First-principles data

crystal, case, functional, remark, "trap energy ET − EV for the 0/-1 transition, with respect to the Si₀.₅Ge₀.₅ valence band [eV]"
silicon vacancy near the interface between SiO₂ and Si₀.₅Ge₀.₅(001) strained to the Si lattice, "2.2 Å deep in Si₀.₅Ge₀.₅ from interface 1, site coordinated by 2 Ge and 2 Si", DFT (r2SCAN), one site in one model; not converged with the cell's size; the same calculation in HSE06 missed its lab check, 0.14